When a shorted FeCAP made of (001)-oriented Pca21 Hf0.5Zr0.5O2 and W(110) electrodes (8 cation planes thick, ordered alloy, bcc W strained to fit the film, abrupt single-domain model, polarization counted from cubic fluorite, with Ru in place of the metal of the electrode's first plane at its top interface, polarized away from the top interface) is calculated with r²SCAN+rVV10 (remark: not checked against measurements), the out-of-plane electric field in the film (negative if it opposes the polarization) is 0.5 MV/cm.
When a shorted capacitor of polar (Pca21) ZrO2 (001) between Mo(110) electrodes (8 cation planes thick, bcc Mo strained to fit the film, abrupt single-domain model, polarization counted from cubic fluorite, with 1 O removed for each outermost cation at its top interface, polarized away from the top interface) is calculated with TASK on r²SCAN+rVV10 geometries (remark: not checked against measurements), the out-of-plane electric field in the film (negative if it opposes the polarization) is 1.3 MV/cm.
We ran TASK on r²SCAN+rVV10 geometries on a shorted MIM capacitor with a wurtzite Al0.67Sc0.33N(0001) dielectric and Pt(111) electrodes (8 cation planes thick, ordered alloy with zigzag chains of the rarer cation, fcc Pt strained to fit the film, abrupt single-domain model, with Al in place of the metal of the electrode's first plane at its top interface, polarized toward the top interface) (remark: not checked against measurements; an electrode reconstructed) and found that its out-of-plane electric field in the film (negative if it opposes the polarization) is -2.7 MV/cm.
We ran self-consistent HSE06 on r²SCAN+rVV10 geometries on a shorted capacitor of polar (Pca21) Hf0.5Zr0.5O2 (001) between Mo-ended MoN(0001) electrodes (8 cation planes thick, ordered alloy, NiAs-type MoN strained to fit the film, abrupt single-domain model, polarization counted from cubic fluorite) (remark: not checked against measurements; the electrode is strained by up to 8.1%; a hybrid is unreliable in the metal) and found that its out-of-plane electric field in the film (negative if it opposes the polarization) is 5.7 MV/cm.